Hf5CN4 in I4/m was studied in PET-OMat-S (machine-learned potential), where its elastic stiffness coefficient c44 equals 125.2 GPa, its Poisson's ratio (Voigt–Reuss–Hill average) equals 0.251, its longitudinal sound velocity vl (polycrystalline) equals 5.790 km/s, its transverse acoustic velocity vT in polycrystalline form equals 3.340 km/s and its ΘD (elastic) equals 484.2 K.